DFT results

Within HSE, Pd<sub>Hf</sub> in ferroelectric orthorhombic hafnia is found to have a distance from the Pd atom to its nearest neighbour, O (charge -1) of 2.01 Å, a displacement of the Pd atom from the lattice site (charge -1) of 0.28 Å, a distance from the Pd atom to its nearest neighbour, O (charge -2) of 2.13 Å, a displacement of the Pd atom from the lattice site (charge -2) of 0.26 Å, a distance from the Pd atom to its nearest neighbour, O (charge -3) of 2.11 Å and a displacement of the Pd atom from the lattice site (charge -3) of 0.41 Å.

Pd<sub>i</sub> in orthorhombic ZrO<sub>2</sub> (zirconium dioxide) [#29] was studied in r²SCAN, where its distance from the Pd atom to its nearest neighbour, O (charge +4) equals 1.96 Å, its distance from the Pd atom to its nearest neighbour, O (charge +2) equals 1.96 Å and its distance from the Pd atom to its nearest neighbour, O (charge 0) equals 2.14 Å.